DFT results

When C₁₈H₂₀CuN₂O₁₀S₂ (P1̄, No. 2) is calculated with r2SCAN+rVV10, the V/N is 9.6 Å³ per atom.